Crystal	Space group	System	Method	Result
tetragonal MgC₂	I4/mmm	-	PBE	theoretical smallest direct gap 3.853 eV
TaNbN2	Imm2	-	RPBE	theoretical band gap 0.00 eV
Ga6PAs5	P3m1	+1.2% biaxial strain in the (10-10) plane	PBEsol	mean electron effective mass 0.03 electron masses
trigonal MgGe₃Zn₂O₆	P3m1	-	SevenNet-0 (machine-learned potential)	formation energy -1.33 eV per atom